When an O atom (bonded to 4 In at 2.09 to 2.32 Å) in amorphous InGaZnO4 (quenched, defect-free, sample ID 3) is calculated with r2SCAN (remark: such values missed their lab check; a learned potential made the glass), the C_Q (e²qQ/h) of ¹⁷O is 3.76 MHz and the EFG asymmetry parameter η is 0.28.